Calculated properties

Task: estimate the r²SCAN+rVV10 result for monolayer HfS₂ supported by a polar CuGaP₂Se₆ monolayer (√3×√3 on 1×1 cells, rotated by 30°, the polar layer strained to fit) (remark: not checked against measurements).
Answer: biaxial strain Δa/a0 of the CuGaP₂Se₆ sheet -0.55 %, magnitude of ΔV across a lone CuGaP₂Se₆ layer on this lattice 0.362 V and biaxial strain Δa/a0 of the HfS₂ sheet 0.00 %